Simulation summary

Task: estimate the DFT (LDA) result for the (100) surface of HfCu2Si2 (space group I4/mmm, No. 139) (5.5 Å film) (remark: doubtful).
Answer: work function Φ 4.60 eV

Q: What does DFT-HSE06 give for the (100) surface of BaRuP (space group P4/nmm) (6.0 Å film)?
A: The electronic DOS in a window of about ±0.2 eV centered on the Fermi energy is 0.479 states/eV per atom.

Task: estimate the DFT-r2SCAN result for the (100) surface of Ag2CuSn (space group Pmmn, No. 59) (9.2 Å film).
Answer: γ_surf 0.73 J m-2

Task: estimate the DFT-PBEsol result for ordered Hf1.5Ti1.5Ni2Zn (space group I4/mmm, No. 139) (remark: doubtful: the cell and its end members may not have kept one structure).
Answer: ΔE_mix vs. P4/mmm Ti3Ni2Zn and P4/mmm Hf3Ni2Zn 14.18 meV atom⁻¹

Q: What does N12 give for Ba2LaYSe4 (space group P2/m)?
A: The electronic DOS in a window of about ±0.4 eV centered on the Fermi energy is 0.626 states/eV per atom.

Q: What does DFT-PBEsol give for the (110) surface of Fe4RhPd4 (space group I4/mmm, No. 139) (11.2 Å film)?
A: The calculated energy gap is 0.00 eV.

Q: What does DFT (LDA) give for a N dopant on a S site (N_{S}) (site 1 of 2) in Zn3S2Se (space group P3m1, No. 156) (12.5% N)?
A: The calculated widest DOS gap near the Fermi level E_F is 1.461 eV and the calculated energy separation between the highest filled and lowest empty states is 0.000 eV.

Q: What does DFT-HSE06 give for CaMgNbN3 (space group C2, No. 5) (remark: doubtful: it includes the strain energy of another functional's geometry)?
A: The E_form is -1.14 eV atom⁻¹.

Task: estimate the HSEsol result for MgPdAuZn (space group F-43m).
Answer: calculated energy gap 0.00 eV

Q: What does DFT-PBEsol give for an In dopant on a Hg site (In_{Hg}) (2-fold site) in Hg2OCl (space group P-1, No. 2) (1 in 16)?
A: The calculated widest DOS gap near the Fermi level E_F is 1.537 eV and the calculated energy separation between the highest filled and lowest empty states is 0.000 eV.

Task: estimate the DFT-HSE06 result for an I dopant on a Cl site (I_{Cl}) in Ba2NCl (space group R-3m, No. 166) (1 in 7).
Answer: calculated widest DOS gap near the Fermi level E_F 1.948 eV and calculated energy separation between the highest filled and lowest empty states 1.948 eV

Task: estimate the DFT-PBEsol result for La3CePt16In4 (space group P-43m, No. 215).
Answer: E_form -0.81 eV atom⁻¹

Q: What does DFT-r2SCAN give for a sheet of InSbSSe2 (remark: doubtful)?
A: The electron affinity is 4.44 eV.

Task: estimate the rev-vdW-DF2 result for the (11-20) surface of Nb2CSi (space group P6_3/mmc, No. 194) (8.0 Å film).
Answer: work function Φ 4.20 eV

Task: estimate the HISS+SOC result for a sheet of SiTe (space group Cmc21) (3 layers).
Answer: calculated energy gap 1.31 eV
Experimentally, bulk SiTe (amorphous) has an optical gap of 1.24 eV (mobility edge to mobility edge transition, pump-probe reflectivity).

Task: estimate the DFT-HSE06 result for a N dopant on a C site (N_{C}) in Nb4InC2Se (space group P-6m2, No. 187) (25% N).
Answer: electronic DOS in a window of about ±0.4 eV centered on the Fermi energy 0.359 states/eV per atom

Task: estimate the DFT-r2SCAN result for Zr2AuAl3 (space group R-3m).
Answer: a-axis lattice constant 5.348 angstrom and lattice parameter c 12.84 angstrom

Task: estimate the r²SCAN+D4 result for a Cl dopant on a F site (Cl_{F}) (next to 1 Ga) in MgAg2GaF7 (space group Imma, No. 74) (1 in 28).
Answer: energy of substitution 1.63 eV

Q: What does RS-DDH give for a Sb dopant on an As site (Sb_{As}) (next to 4 Ga) in ordered In0.375Ga0.625As (space group Fmm2, No. 42) (1 in 16)?
A: The calculated widest DOS gap near the Fermi level E_F is 0.478 eV and the calculated energy separation between the highest filled and lowest empty states is 0.478 eV.

Task: estimate the DFT-HSE06 result for an As dopant on a Se site (As_{Se}) (site 1 of 3) in Ag3BiSe4 (space group Pmn2_1, No. 31) (1 in 16) (remark: doubtful: it includes the strain energy of another functional's geometry).
Answer: energy of substitution 1.56 eV

Q: What does DFT-PBEsol give for the (001) surface of NbRuP (space group Pnma, No. 62) (7.1 Å film)?
A: The γ_surf is 2.91 J m-2.

Q: What does DFT-HSE06 give for the (100) surface of AuCu5 (space group Cmmm, No. 65) (5.5 Å film)?
A: The electronic DOS in a window of about ±0.2 eV centered on the Fermi energy is 0.303 states/eV per atom.

Q: What does DFT-r2SCAN give for the (100) surface of TiV2Mn (space group Immm, No. 71) (8.8 Å film) (remark: doubtful)?
A: The electronic DOS in a window of about ±0.2 eV centered on the Fermi energy is 0.885 states/eV per atom, the spin polarisation near the Fermi level is 21.10 % and the maximum site-projected spin moment is 4.099 Bohr magnetons.

Task: estimate the DFT-r2SCAN result for a neutral Mg vacancy defect (Vac_{Mg}) (next to 3 Ir, 7 Mg and 4 Pd) in Mg6IrPd2 (space group P-3m1, No. 164) (36-atom cell).
Answer: mean outward displacement of first-shell atoms from the defect site -0.204 angstrom and max. displacement of host atoms 2.785 angstrom